First-principles data

| compound | symmetry | system | method | remark | result |
|---|---|---|---|---|---|
| TiV3Ru4 | P4/mmm | - | GGA-PBEsol | - | density of electronic states g(E) within roughly 0.2 eV on either side of the Fermi level 1.315 states/eV per atom; G_VRH 101.8 GPa; isotropic Young's modulus in the Voigt–Reuss–Hill (VRH) scheme 270.7 GPa; elastic modulus C11 402.2 GPa; elastic modulus C12 191.2 GPa; elastic modulus C13 200.9 GPa |
| Pd3Au | I4/mmm | - | HSE | without LO-TO splitting | top zone-centre optical mode 195 1/cm |
| C11b Zr2Pd | - | strained +1.5% in shear between [110] and [001] | r²SCAN | without LO-TO splitting | top zone-centre optical mode 231 1/cm |
| NaBeAs | P6_3/mmc | - | r²SCAN | - | computed minimum direct band gap 2.028 eV |